1. gaseous TiF2(OH)2⁺, doublet, cation of: difluorodihydroxotitanium: ωB97X-D3(BJ) angle subtended at Ti by two O atoms 99 deg